## alpha-LiSiNO, neutral Vac(N), 32-atom cell, from the pure elements
PW91 results
remark: doubtful: it includes the strain energy of another functional's geometry
defect formation enthalpy ΔHf: 5.46 eV

## SbGaSe2Te in R3m, sheet, 1 layer
PBE+D3(BJ) results
mean nearest-neighbor separation: 2.760 angstrom
vertical distance between the top and bottom atoms: 6.615 angstrom
lattice parameter a: 3.924 angstrom

## (010) PtNiGe2 surface in Pmn21, 11.2 Å film
RPBE results
work function φ: 4.38 eV

## (010) monoclinic gallium sesquisulfide surface, 6.6 Å film
PET-OMAD-S (machine-learned potential) results
surface formation energy: 0.41 J/m2

## (10-10) MnCoS2 surface in P-3m1, 8.5 Å film
PET-OMat-S (machine-learned potential) results
surface formation energy: 0.53 J/m2

## GeSi2N4 in P21/m, (001) surface, 13.6 Å film
RPBE+D3 results
remark: doubtful: it includes the strain energy of another functional's geometry
surface formation energy: 2.32 J/m2

## (10-10) RhCo surface in R-3m, 4.6 Å film
DFT (PBE) results
average DOS within approximately ±0.2 eV of the Fermi level: 1.502 states/eV per atom
spin polarization P close to the Fermi level: -27.61 %
largest local spin magnetic moment μ_spin: 2.033 μB

## HfSeTe in P3m1, neutral Vac(Se), 27-atom cell
r2SCAN+D3(BJ) results
average outward breathing displacement of the defect's nearest neighbours: 0.359 angstrom
largest host-atom relaxation distance: 0.361 angstrom

## L12 AuCu3
DFT (PBE) results
average DOS within approximately ±0.4 eV of the Fermi level: 0.298 states/eV per atom

## NbZr2TiSi4 in Pm
PW91 results
calculated band gap: 0.00 eV

## ordered ZrS0.5SeTe0.5 in P3m1, Ta(Zr) (6-fold site), 1 in 8
r2SCAN meta-GGA results
remark: doubtful: it includes the strain energy of another functional's geometry
substitution energy E_sub: 1.93 eV

## lautite (CuAsS), neutral As(i), 24-atom cell
r2SCAN meta-GGA results
largest host-atom relaxation distance: 0.783 angstrom

## ordered Mg0.25Cd0.25Zn0.5Se0.5S0.5 in Cm
DFT (PBEsol) results
electron effective mass: 0.14 m₀

## (0001) Mo3Sn surface in P63/mmc, 9.3 Å film
DFT (PBEsol) results
work function φ: 4.65 eV

## (11-20) PtSeTe surface in P3m1, 3.9 Å film
DFT (PBEsol) results
surface formation energy: 0.72 J/m2

## anosovite-type tantalum(V) nitride
HSE06@PBE results
calculated band gap: 2.40 eV